First-principles data

Calculations on one impact of a neutral 25 eV He atom on ML MoS$_2$ (incident along the normal, on a line that passes 1.44 Å from S at the top and 1.89 Å from S at the top, slab at 0 K) with r2SCAN molecular dynamics (remark: not checked against measurements; one trajectory, not a mean) yield a residual broken-bond count in the slab of 0.00.